DFT results

Pd2RhCa4 [R-3m] | DFT-r2SCAN | unscreened Drude ħω_p 2.73 eV | lowest of the three principal unscreened plasma energies 2.62 eV | lowest plasmon energy 9.77 eV | plasmonic figure of merit −ε′/ε″ at 633 nm 0.71 | solar-weighted absorptance of an optically thick sample 37 % | luminous transmittance T_lum for a 10 nm thin film 38 %
BiNa2S3 [P-1] | DFT-r2SCAN | formation enthalpy -0.86 eV atom⁻¹
Mg2NiRh5B2 [P4/mbm] | DFT-r2SCAN | total magnetic moment per atom 0.15 Bohr magnetons per atom
Hf3Zr2Al [Cmmm] | DFT-r2SCAN | spectral reflectance R(λ) at 450 nm 54 % | spectral reflectance R(λ) at 550 nm 56 % | spectral reflectance R(λ) at 633 nm 58 % | spectral reflectance R(λ) at 650 nm 60 %